Calculated properties

the gas-phase addition WOF4 + N2H4 → W(NH2NH)(OH)F4 by ωB97X-D3(BJ) -> molar reaction entropy Δ_rS at T = 298 K and p = 1 bar -173.4 J/(mol K), ΣZPE(products) − ΣZPE(reactants) 5.0 kJ/mol
isolated system of one neutral gallium atom and one neutral zirconium atom, lowest electronic state found, relative to the separate atoms by scalar-relativistic MP2 (remark: not checked against measurements; less sure, as one determinant describes the pair poorly) -> interaction energy at a separation of 1.5 Å 16.78 eV, interaction energy at a separation of 1.6 Å 10.75 eV, interaction energy at a separation of 1.8 Å 4.010 eV
2H-aluminium nitride, N-on-Al antisite (NAl), net spin 2 μB at charge -2 and 1 μB at charge -3, in a metastable form at charge -3 by r²SCAN + one-dimensional multiphonon theory with HSE06 coupling (remark: such values missed their lab check badly, and real capture can be far faster) -> electron-capture cross section of the -2 charge state at 300 K, direct multiphonon process 1.1e-18 cm²
hexagonal gallium mononitride, W interstitial defect (W_i), net spin 0 μB at charge +4 and 1 μB at charge +3, in a metastable form at charge +3 by DD-r²SCAN + one-dimensional multiphonon theory with HSE06 coupling (remark: the carrier changes its orbital on the way; the repulsion is overstated; such values missed their lab check badly, and real capture can be far faster) -> direct multiphonon hole capture cross-section at 300 K, charge state +3 1.6e-23 cm²